DFT results

Fm-3m LaH2(111) on Fm-3m CaF2(111) was studied in r²SCAN+rVV10, where its shortest interfacial contact distance equals 2.37 Å and its interface dipole barrier equals 0.40 eV.
P42/mnm RuO2(100) on P41212 MgAs4(100) was studied in r²SCAN+rVV10, where its shortest interfacial contact distance equals 1.82 Å and its interface dipole barrier equals 1.23 eV.
Within r²SCAN+rVV10, Bi4Se3 (0001) [R-3m] grown on YScO3 (110) [Pnma] is found to have a shortest interfacial contact distance of 2.64 Å and an interface dipole barrier of 0.64 eV.
MnAl (001) [P4/mmm] grown on RuTe2 (100) [Pa-3] was studied in r²SCAN+rVV10, where its shortest interfacial contact distance equals 2.57 Å and its interface dipole barrier equals -0.77 eV.
BaPdS2 (010) [Cmcm] grown on Si (111) [Fd-3m] was studied in r²SCAN+rVV10, where its shortest interfacial contact distance equals 2.22 Å.
Nd (0001) [P63/mmc] grown on YCuS2 (100) [Pnma] was studied in r²SCAN+rVV10, where its shortest interfacial contact distance equals 2.70 Å and its interface dipole barrier equals -0.66 eV.
R-3m SrSn2As2(0001) on Pnma NdRhO3(011) was studied in r²SCAN+rVV10, where its shortest interfacial contact distance equals 2.03 Å and its interface dipole barrier equals 0.05 eV.
Within r²SCAN+rVV10, Pt (111) [Fm-3m] grown on MoS2 (0001) [R3m] is found to have a shortest interfacial contact distance of 2.44 Å and an interface dipole barrier of 0.76 eV.
I4/mmm Pt2Si(112) on Pm-3m TlCl(100) was studied in r²SCAN+rVV10, where its shortest interfacial contact distance equals 2.78 Å and its interface dipole barrier equals 1.16 eV.
Ra (100) [Im-3m] grown on ZrO2 (100) [Pca21] was studied in r²SCAN+rVV10, where its shortest interfacial contact distance equals 2.69 Å and its interface dipole barrier equals -1.34 eV.
Within r²SCAN+rVV10, Zn (0001) [P63/mmc] grown on AgAlTe2 (101) [I-42d] is found to have a shortest interfacial contact distance of 2.58 Å and an interface dipole barrier of -0.31 eV.
Within r²SCAN+rVV10, MoC (11-20) [P-6m2] grown on MoSe2 (0001) [P63/mmc] is found to have a shortest interfacial contact distance of 2.65 Å and an interface dipole barrier of -0.10 eV.
WN (10-10) [P-6m2] grown on HfZrO4 (110) [P-1] [baddeleyite (110)] was studied in r²SCAN+rVV10, where its shortest interfacial contact distance equals 1.88 Å and its interface dipole barrier equals 1.78 eV.
Within r²SCAN+rVV10, VIr3 (100) [Pm-3m] grown on Sr2Ta2O7 (010) [Cmcm] is found to have a shortest interfacial contact distance of 1.92 Å and an interface dipole barrier of 1.94 eV.
WB (001) [I41/amd] grown on LiRhO2 (0001) [R-3m] was studied in r²SCAN+rVV10, where its shortest interfacial contact distance equals 2.33 Å and its interface dipole barrier equals 2.03 eV.
Within r²SCAN+rVV10, NiS (10-11) [R3m] grown on MgAl2O4 (111) [Fd-3m] is found to have a shortest interfacial contact distance of 1.99 Å and an interface dipole barrier of 2.76 eV.